Calculated properties

When C15 HfV2 (Fd-3m) is calculated with optB88-vdW, the longitudinal sound velocity is 4.00 km/s, the shear wave velocity is 0.556 km/s and the characteristic Debye temperature Θ is 74.6 K. Experiment gives it a Debye temperature of 187 K (Laves phase, calorimetric).

We ran rVV10 on LuCo3B2 (P6/mmm) and found that its longitudinal sound velocity is 6.33 km/s, its shear wave velocity is 3.65 km/s and its characteristic Debye temperature Θ is 545 K. Measurements on it find a Debye temperature of 476 K (calorimetric, specific heat).